Computed values

* WTaO4(1 0 0) (P-421m, No. 113), 9.9 Å film: DFT (r2SCAN) (remark: doubtful: the gap is so narrow that the bands may be crossed or inverted) calculated E_g^dir 0.119 eV
* FeCo3 (P4/mmm, No. 123), Ni_Co (next to 12 Co), 1 in 24: DFT (r2SCAN) cell length a 2.468 Å, unit-cell edge length c 7.279 Å, average distance from the dopant site to its 12 nearest neighbors 2.457 Å, lattice volume change on a per-atom basis -0.027 %
* YScInAlN4 (Pm): DFT (PBE) (remark: doubtful: it includes the strain energy of another functional's geometry) alloy formation enthalpy from the R3m parent compounds YSc2AlN4 and YIn2AlN4 25.53 meV/atom
* zircon-type lutetium vanadate (I41/amd, No. 141): DFT (r2SCAN) enthalpy of formation -3.25 eV atom⁻¹
* orthorhombic Bi2Se3 (Pnma): HSE06@PBE calculated bandgap energy 1.52 eV [experiment: Bi2Se3 (tetradymite, R-3m): band gap 0.27 eV (298 K)]
* LaNiBP (P4/nmm, No. 129): DFT (PBEsol) C33 223.8 GPa, C44 24.03 GPa
* h-scandium(III) nitride (P63/mmc, No. 194): HSE03 calculated E_g^dir 2.049 eV [experiment: ScN (rock-salt, Fm-3m): smallest direct gap 2.1 eV]
* carbon(1 1 1) (Fd-3m, No. 227), 16.4 Å film, hydrogen-capped: DFT (r2SCAN) IP 3.51 eV
* H4MgCdO4 (C2/m, No. 12): PBE+D3(BJ) conduction-band effective mass 0.37 m0
* BiSb (R3m), (11-20) surface, 6.7 Å film: DFT (PBEsol) EA 4.37 eV
* Mg2Zn2Sn3GeO12 (R3, No. 146): MACE-MPA-0 (machine-learned potential) average volume per atom 11.4 Å³ per atom
* AlB2N3(0 1 0) (Cc, No. 9), 12.1 Å film: CHGNet 0.3.0 (machine-learned potential) E_surf 1.16 J/m²
* V2AlGaO6 (R3, No. 146): DFT (r2SCAN) (remark: doubtful) density of electronic states g(E) within roughly 0.4 eV on either side of the Fermi level 0.200 states/eV per atom, degree of spin polarisation around E_F 100 %
* Be24HfMn (C2/m, No. 12): DFT (PBEsol) density of electronic states g(E) within roughly 0.4 eV on either side of the Fermi level 0.210 states/eV per atom, degree of spin polarisation around E_F -1.91 %, largest local magnetic moment (spin contribution) 2.226 μ_B
* LaRu3Si2 (P6/mmm), Ba substituting for La, 1 in 9: DFT (PBEsol) density of electronic states g(E) within roughly 0.4 eV on either side of the Fermi level 0.556 states/eV per atom
* theta-aluminum(III) oxide (C2/m, No. 12), neutral V_Al (6-fold site), 30-atom cell, O-rich: DFT (PBE) (remark: doubtful: it includes the strain energy of another functional's geometry) defect formation enthalpy ΔH_f 4.74 eV
* In6NP5 (P2), neutral In vacancy (next to 1 N), 24-atom cell, from the pure elements: MACE-MPA-0 (machine-learned potential) defect formation enthalpy ΔH_f 2.85 eV
* lead monoselenide (Cmcm, No. 63), 2D sheet, 1 layer: DFT (PBEsol) EA 3.34 eV [experiment: PbSe (Fm-3m): electron affinity 4.2 eV]
* NiSi2 (Fm-3m), neutral Ni vacancy, 24-atom cell: DFT (PBE) density of electronic states g(E) within roughly 0.4 eV on either side of the Fermi level 0.301 states/eV per atom
* ZrTa2C3 (Pmmn, No. 59): DFT (PBE) (remark: doubtful) density of electronic states g(E) within roughly 0.4 eV on either side of the Fermi level 0.287 states/eV per atom
* PdAl2(3 1 1) (Fm-3m, No. 225), 3.6 Å film: DFT (PBEsol) calculated bandgap energy 0.00 eV
* AlIn2Ga3As6 (P31m, No. 157): DFT (PBEsol) highest zone-center phonon frequency of the computed cell 356.0 cm-1, alloy formation enthalpy from the P3m1 parent compounds InGaAs2 and AlGaAs2 -4.113 meV/atom
* GeCrTe3 (R-3, No. 148), 2D sheet, 2 layers: r²SCAN+D3(BJ) energy of cleavage 0.34 J/m²
* InGaAl2N4 (P3m1), (11-20) surface, 4.8 Å film: DFT (PBE) EA 4.22 eV